Computed values

- KGaTe3 (P1): r2SCAN+rVV10 electron effective mass for density of states calculations 3.2 m_0, electron effective density of states (Nc) at 300 K 1.4e+20 cm^-3, energy separation between the two lowest conduction bands 0.39 eV, hole effective mass m_h* 2.1 m_0, m_h* (DOS) 3.8 m_0, N_V (300 K) 1.8e+20 cm^-3
- LaCoAl (Pbcm): r2SCAN meta-GGA resistivity–mean free path product along the worst axis 57.5 ×10⁻¹⁶ Ω m²
- BaH4I2O10·2H2O (C2/c): r2SCAN shifted to the HSE06 gap refractive index at 589 nm in a direction 35° from the a axis 1.74, refractive index n_b at 589 nm 1.79, n(589 nm) at 40° from c 1.80
- CrV3O8 (Cm): r2SCAN+U mean net atomic charge of Cr from Bader analysis 1.95 e, mean net atomic charge of V from Bader analysis 2.25 e, mean net atomic charge of O from Bader analysis -1.09 e